{"formula": "reaction AlCpCl2* → AlCl2* + (Cp)* on Al-terminated Ni2Al3(10-11)", "xc": "harmonic transition-state theory on r2SCAN+rVV10//rev-vdW-DF2", "remark": "the same calculation in rev-vdW-DF2 missed its lab check on barriers", "log10 of the rate constant of the forward reaction in s⁻¹ at 200 °C": 7.4, "log10 of the rate constant of the forward reaction in s⁻¹ at 300 °C": 8.0, "log10 of the rate constant of the forward reaction in s⁻¹ at 400 °C": 8.4, "300 °C reverse rate constant per site at unit coverages, log10(k/s⁻¹)": 7.5, "common logarithm of the reaction probability per molecule striking the surface from the gas at 300 °C": 0.0}
{"formula": "dissociation of adsorbed Ni(PF3)2 into adsorbed Ni(PF3) and PF3 on the Al-terminated NiAl(100) surface", "xc": "harmonic transition-state theory on RPBE//rev-vdW-DF2", "remark": "the barrier may be far too high, as the top wasn't joined to the reactant; no saddle, as the path falls straight to the products", "log10 of the rate constant of the forward reaction in s⁻¹ at 200 °C": 7.3, "log10 of the rate constant of the forward reaction in s⁻¹ at 300 °C": 8.3, "log10 of the rate constant of the forward reaction in s⁻¹ at 400 °C": 9.0, "300 °C reverse rate constant per site at unit coverages, log10(k/s⁻¹)": -1.6}
{"formula": "the reaction CHCCHC* → 2 CHC* on Ir(100)", "xc": "harmonic transition-state theory on rev-vdW-DF2", "remark": "this method missed its lab check on barriers", "log10 of the rate constant of the forward reaction in s⁻¹ at 200 °C": -0.3, "log10 of the rate constant of the forward reaction in s⁻¹ at 300 °C": 2.1, "log10 of the rate constant of the forward reaction in s⁻¹ at 400 °C": 3.9, "300 °C reverse rate constant per site at unit coverages, log10(k/s⁻¹)": -1.1}
{"formula": "reaction Si2H6* → SiH3SiH2* + H* on Si-terminated IrSi(011) (axes b < a < c) precovered with 2.5 CH2CHCH2 per nm²", "case": "surface cell area 1.57 nm²", "xc": "harmonic transition-state theory on r2SCAN+rVV10//rev-vdW-DF2", "remark": "the same calculation in rev-vdW-DF2 missed its lab check on clean surfaces' barriers; it may split as it lands; the saddle has no imaginary mode on a rigid slab; the saddle is mainly another motion than the bond's breaking", "log10 of the rate constant of the forward reaction in s⁻¹ at 200 °C": 9.4, "log10 of the rate constant of the forward reaction in s⁻¹ at 300 °C": 9.7, "log10 of the rate constant of the forward reaction in s⁻¹ at 400 °C": 10.0}
{"formula": "the reaction MoO2Cl2* → MoOCl2* + O* on Mo(110) precovered with 3.6 CH3 per nm²", "case": "1.12 nm² cell", "xc": "harmonic transition-state theory on rev-vdW-DF2", "remark": "this method missed its lab check on clean surfaces' barriers; may be too fast, as any rise to the separated fragments isn't counted", "log10 of the rate constant of the forward reaction in s⁻¹ at 200 °C": 11.2, "log10 of the rate constant of the forward reaction in s⁻¹ at 300 °C": 11.4, "log10 of the rate constant of the forward reaction in s⁻¹ at 400 °C": 11.6, "log10 of the reactive sticking coefficient at 300 °C, neglecting site blocking by the layer": 0.0}
{"formula": "CF2C(O)CHC(CF)O* dissociating to CC(O)CHC(CF2)O* + F* on Al/Cu-terminated θ-CuAl2(101)", "xc": "harmonic transition-state theory on rev-vdW-DF2", "remark": "this method missed its lab check on barriers", "log10 of the rate constant of the forward reaction in s⁻¹ at 200 °C": 11.1, "log10 of the rate constant of the forward reaction in s⁻¹ at 300 °C": 11.3, "log10 of the rate constant of the forward reaction in s⁻¹ at 400 °C": 11.5, "300 °C reverse rate constant per site at unit coverages, log10(k/s⁻¹)": -9.0}
{"formula": "reaction HfCp2(NH)Cl* + H* → HfCp2(NH)* + HCl* on Hf/N-terminated HfN(100)", "xc": "harmonic transition-state theory on RPBE//rev-vdW-DF2", "remark": "the barrier may be far too high, as the path may not begin at the reactant's lowest pose; the path's real top is probably higher; probably too high; only an estimate, as no saddle converged; a reactant or product has no intact minimum", "log₁₀(k_1/s⁻¹), forward step, per site with θ = 1 for each adsorbed reactant, T = 200 °C": -11.4, "log₁₀(k_1/s⁻¹), forward step, per site with θ = 1 for each adsorbed reactant, T = 300 °C": -6.6, "log₁₀(k_1/s⁻¹), forward step, per site with θ = 1 for each adsorbed reactant, T = 400 °C": -3.3}
{"formula": "breakup of surface-bound CH2N into an adsorbed HCN fragment and one hydrogen adatom on the scandium/silicon-terminated (010) face of ScSi (c the shortest axis, b the longest)", "xc": "harmonic transition-state theory on r2SCAN+rVV10//rev-vdW-DF2", "remark": "the same calculation in rev-vdW-DF2 missed its lab check on barriers", "log10 of the rate constant of the forward reaction in s⁻¹ at 200 °C": 5.0, "log10 of the rate constant of the forward reaction in s⁻¹ at 300 °C": 6.4, "log10 of the rate constant of the forward reaction in s⁻¹ at 400 °C": 7.3, "300 °C reverse rate constant per site at unit coverages, log10(k/s⁻¹)": 7.1}
{"formula": "the reaction Cu(hfac)(cod)* + H* → Cu(cod)* + Hhfac* on Al/Cu-terminated η2-CuAl(001) (axes b < c < a)", "case": "Hhfac: hexafluoroacetylacetone (enol), cod: 1,5-cyclooctadiene, hfac: hexafluoroacetylacetonate", "xc": "harmonic transition-state theory on rev-vdW-DF2", "remark": "this method missed its lab check on barriers; an adsorbed state has a lower form, perhaps behind a barrier; a lower path, on which other bonds change too, may exist; the path's real top is probably higher; probably too high; only an estimate, as no saddle converged", "log₁₀(k_1/s⁻¹), forward step, per site with θ = 1 for each adsorbed reactant, T = 200 °C": -0.3, "log₁₀(k_1/s⁻¹), forward step, per site with θ = 1 for each adsorbed reactant, T = 300 °C": 2.3, "log₁₀(k_1/s⁻¹), forward step, per site with θ = 1 for each adsorbed reactant, T = 400 °C": 4.1}
{"formula": "elementary step AlCl3* + * → AlCl2* + Cl* on Ni(111)", "xc": "harmonic transition-state theory on RPBE//rev-vdW-DF2", "remark": "it probably has a faster way to split; DFT didn't follow the whole path", "log10 of the rate constant of the forward reaction in s⁻¹ at 200 °C": 11.8, "log10 of the rate constant of the forward reaction in s⁻¹ at 300 °C": 11.9, "log10 of the rate constant of the forward reaction in s⁻¹ at 400 °C": 11.9, "300 °C reverse rate constant per site at unit coverages, log10(k/s⁻¹)": 10.4, "common logarithm of the reaction probability per molecule striking the surface from the gas at 300 °C": 0.0}
{"formula": "splitting of surface-bound CoH(PF3)4 into adsorbed Co(PF3)4 and one hydrogen adatom on the silicon-terminated (111) face of CoSi2 precovered with 5.4 chlorine atoms per square nanometer", "case": "surface cell area 1.49 nm²", "xc": "harmonic transition-state theory on RPBE//rev-vdW-DF2", "remark": "only an estimate, as no saddle converged; may be too fast, as any rise to the separated fragments isn't counted; the reactant is unbound in this method, so this means little", "log10 of the rate constant of the forward reaction in s⁻¹ at 200 °C": 1.9, "log10 of the rate constant of the forward reaction in s⁻¹ at 300 °C": 3.8, "log10 of the rate constant of the forward reaction in s⁻¹ at 400 °C": 5.1}
{"formula": "reaction Ru(hfac)2(CO)2* + O* → Ru(hfac)2(CO)* + CO2* on Ru(0001) precovered with 5.0 O per nm²", "case": "1.59 nm² cell, hfac: hexafluoroacetylacetonate", "xc": "harmonic transition-state theory on RPBE//rev-vdW-DF2", "remark": "the barrier may be too high, as the path starts above the reactants' lowest state; a lower path, on which other bonds change too, may exist; may be too fast, as any rise to the separated fragments isn't counted", "log₁₀(k_1/s⁻¹), forward step, per site with θ = 1 for each adsorbed reactant, T = 200 °C": -6.9, "log₁₀(k_1/s⁻¹), forward step, per site with θ = 1 for each adsorbed reactant, T = 300 °C": -3.5, "log₁₀(k_1/s⁻¹), forward step, per site with θ = 1 for each adsorbed reactant, T = 400 °C": -1.0}